Simulation summary

compound	symmetry	case	theory	remark	result
Cr<sub>8</sub>Al	I4/mmm, tetragonal	-	PBEsol+DMFT	-	largest local d moment surviving at long times in the paramagnet 0.133 μ_B; maximum instantaneous local moment of a d shell 1.938 μ_B; mass enhancement m*/m 1.235
BiAlPAs	Pmm2	-	MACE-MPA-0 (machine-learned potential)	without LO-TO splitting	ω<sub>max</sub>(Γ) 331 1/cm
CdZn2STe2	C222	-2% biaxial strain in the (001) plane	LDA	-	DOS within ~0.2 eV of E<sub>F</sub> 0.019 states/eV per atom; elastic strain energy 5.245 meV/atom; mean in-plane normal stress in the tension-positive convention -1.833 GPa
W<sub>3</sub>MoO<sub>12</sub>	Pmmm, orthorhombic	+0.8% (010) biaxial strain	PBEsol	doubtful	average electron effective mass 0.22 m₀
cubic Laves phase UMn<sub>2</sub>	-	-	optPBE-vdW	doubtful	magnetization M 0.6 μB/atom
MgCd<sub>4</sub>Zn<sub>3</sub>S<sub>8</sub>	P3m1, trigonal	-	HSE06	-	calculated E<sub>g</sub>^dir 2.391 eV
RbLiCuAs	P2<sub>1</sub>/m, monoclinic	-	r²SCAN	-	V/N 26 Å^3/atom
V<sub>4</sub>CuNi<sub>3</sub>	Fmm2, orthorhombic	-0.75% (001) biaxial strain	r²SCAN	-	unit-cell parameter a 4.912 Å; cell parameter along the b axis 8.288 Å; c 9.200 Å; density 7.862 g/cm3; average nearest-neighbor distance ⟨d<sub>NN</sub>⟩ 2.451 Å; shortest Cu–X distance (X in the first shell) 2.456 Å